DFT results

Nd2CdGe2 [P4/mbm], neutral Cd vacancy, Cd-rich by r2SCAN meta-GGA → unrelaxed defect formation energy 1.34 eV
AgIn0.767Ga0.233O2 [R-3m], statistically disordered mixed crystal by r2SCAN meta-GGA → average Ga–O bond length 2.02 Å, average In–O bond length 2.17 Å
HfSiO4 [I41/amd], pair made of a Si-on-Hf antisite defect and a F-on-O substitution (Si_Hf–F_O) by HSE06 hybrid DFT → total magnetization for charge state q = +2 1 μB, total magnetization for charge state q = +1 0 μB, total magnetization for charge state q = 0 1 μB, total magnetization for charge state q = -1 0 μB
PrSiP3 [Pna21], (110) surface plane, top layer Pr, then P, Pr, SiP, SiP2, P, Si, 4 P, P and PrP2, from the bulk band edges by HSE06 hybrid DFT (remark: 4f levels left out) → CBM depth below vacuum 3.72 eV
monoclinic HfO2 [P21/c], pair made of an Y-on-Hf substitution and a Sc-on-Hf substitution (Y_Hf–Sc_Hf) by HSE06 hybrid DFT (remark: the host may rearrange around Sc_Hf–Y_Hf(+2)) → total magnetization for charge state q = +2 2 μB
SrCaSi [Pnma], vacancy on the Ca sublattice (V_Ca), in the growth that favours it most by r2SCAN with HSE06 band edges (remark: further charges may be stable) → ΔEf(q = +3) with the Fermi energy at the VBM 1.51 eV, ΔEf(q = +2) with the Fermi energy at the VBM 1.80 eV, ΔEf(q = +1) with the Fermi energy at the VBM 2.27 eV, ΔEf(q = -2) with the Fermi energy at the VBM 2.68 eV
Hf3ZrGa2 [Fmm2], (001) surface plane, top layer 2 Hf, then Hf and, on the other side, top layer Zr, then 2 Ga by r2SCAN meta-GGA → averaged surface energy E_surf 2.16 J/m^2, mean tensile surface stress averaged over in-plane directions 1.5 N/m
Be0.5Mn0.5Se [F-43m], random alloy by r2SCAN meta-GGA → average Be–Se bond length 2.28 Å, average Mn–Se bond length 2.50 Å
AuGaS2 [Cc], Cl-on-S substitution (Cl_S), site 4a at 0.26 0.17 0.77, in the growth that favours it most by r2SCAN with HSE06 band edges (remark: further charges may be stable) → formation energy (EF = Eg/2) 1.74 eV
Ga2SiSe [I-42d], N-on-Se substitution (N_Se) by HSE06 hybrid DFT → (0/1-) CTL above the VBM 0.03 eV, (0/1-) CTL below the CBM 1.72 eV
CaF2 [Fm-3m], Na migration by the vacancy mechanism, fluorite-type, on Ca's site, paired with a vacancy of Ca, charge -3 by r2SCAN meta-GGA (remark: The guest and the vacancy have formal charges of one sign, so they may repel, and be kept together only by the definition) → barrier to long-range migration in three dimensions 1.95 eV, maximum saddle-point energy of jumps in which the solute moves 1.44 eV
PtGe2Te2Se2 [C2/m], (001) surface plane, top layer Se, then GeTe, from the bulk band edges by HSE06 hybrid DFT → valence band maximum below the vacuum level 5.46 eV
Th3N4 [R-3m], (01-15) surface plane, top layer N, then ThN by r2SCAN meta-GGA → surface energy per unit area 1.00 J/m^2
chalcopyrite-type CuPN2, O-on-N substitution (O_N) by r2SCAN with HSE06 band edges → ZPL energy for hole capture by the -1 charge state 1.94 eV, dFC (hole capture, initial charge state -1) 0.33 eV, ⟨ħω⟩ (h⁺ capture, initial q = -1) 65 meV, lower-bound Huang-Rhys factor for capture of a hole by the defect with charge -1 5.1, classical barrier for nonradiative hole capture in charge state -1 1.97 eV, emission peak energy for radiative hole capture in charge state -1 1.61 eV
Mn4As3 [C2/m], (20-1) surface plane, top layer half a plane of Mn, then MnAs and, on the other side, top layer half a plane of Mn, then Mn and As by r2SCAN meta-GGA → averaged surface energy E_surf 0.79 J/m^2, mean tensile surface stress averaged over in-plane directions 0.8 N/m
Ta3PdCu [I4mm], (103) surface plane, top layer half a plane of Ta, then Cu by r2SCAN meta-GGA → work function Φ 4.21 eV